Crystal, Symmetry, Method, ΔE_f [eV per atom]
pyrite-type SiP₂, "Pa-3, No. 205", r²SCAN, -0.14
Lu₃Si₃B₂H, "P-62m, No. 189", r²SCAN, -0.58
YOTeI, P4/nmm, r²SCAN+rVV10, -2.25
Mg₃Ba₂GeSb₂, "P6₃/mmc, No. 194", r²SCAN, -0.81
CaGa2Br5Cl, Pnma, r²SCAN+rVV10, -1.40
MgPd2Sb, Fm-3m, r²SCAN, -0.59
Cs2TeI4, P4/mmm, r²SCAN+rVV10, -1.07
LiBa2Au, R3m, r²SCAN, -0.42
TiTe₃, "P2₁/m, No. 11", r²SCAN+rVV10, -0.58
Ca₄P₂I, "R-3m, No. 166", r²SCAN, -1.37
Pr₂O₂Te, "I4/mmm, No. 139", r²SCAN, -3.16
Sn₂Tl₂Se₃, "R-3m, No. 166", GGA-PBE, -0.41
TlSbSe₂, "P1, No. 1", r²SCAN+rVV10, -0.35
BiCd₃Ca₄, "P4/mmm, No. 123", GGA-PBE, -0.46
Pd₆NbLi, "P6₃/mmc, No. 194", r²SCAN, -0.34
GaZnSr, "P-6m2, No. 187", r²SCAN, -0.41